{"compound": "IrCoNiAl3", "space_group": "P4mm", "system": "neutral Ni vacancy, 24-atom cell, from the pure elements", "method": "GGA-PBEsol", "defect formation energy [eV]": 1.22}